crystal & space group & functional & enthalpy of formation [eV per atom] \\
\hline
Au1 Ce1 Cs1 S3 & P2$_{1}$/m, No. 11 & r2SCAN+rVV10 & -1.43 \\
Hf1 Ni1 Si1 & P6$_{3}$mc, No. 186 & r2SCAN meta-GGA & -0.86 \\
Mg14 Y1 Zr1 & Pm, No. 6 & r2SCAN meta-GGA & 0.01 \\
Au1 N1 Ti1 V2 & P4/mmm, No. 123 & r2SCAN meta-GGA & -0.92 \\